First-principles data

Si, nearest-neighbor N_Si–B_Si pair, charge -1, spin 1/2, about C3v symmetry, nucleus: Si with 4 Si at 2.36 Å, 5.59 Å from the atom with the most spin, mean of 3 alike by HSE06 hybrid DFT (remark: sensitive to the k-mesh) → site spin magnetisation (Voronoi-cell integration) 0.017 electrons, PAW-sphere s spin population of the atom 0.003 electrons, integrated p spin density inside the atomic PAW sphere 0.005 electrons